{"formula": "wurtzite GaSb", "sg": "P63mc", "case": "+2% biaxial strain in the (10-10) plane, other dimensions held", "xc": "PET-OMat-S (machine-learned potential)", "lowest optical phonon at the zone centre (negative if imaginary) [cm⁻¹]": 41.17}
{"formula": "tetragonal Ag2SnPbI6", "sg": "P4/m, No. 83", "xc": "PET-OMAD-S (machine-learned potential)", "lowest optical phonon at the zone centre (negative if imaginary) [cm⁻¹]": -72.22}
{"formula": "orthorhombic MgAg2", "sg": "Immm, No. 71", "xc": "EAM (force field)", "remark": "doubtful: it relaxed to a cell whose proportions differ from the given one's by over 8%", "lowest optical phonon at the zone centre (negative if imaginary) [cm⁻¹]": 85.05}
{"formula": "CdZnTe2", "sg": "P3m1", "xc": "LDA", "lowest optical phonon at the zone centre (negative if imaginary) [cm⁻¹]": 33.50}